First-principles data

HSE predicts that a Ge dangling bond (backed by two Ge and one Si) with B in place of the Ge near the interface of SiO2 on relaxed Si0.25Ge0.75(001) (0.5 Å deep in Si0.25Ge0.75, measured from interface 2) (remark: one site in one model; shallow levels aren't counted) has an equilibrium charge state with EF = E_VBM of Si0.25Ge0.75 of 0.00 e and a q (EF at Si0.25Ge0.75 CBM) of -1 e.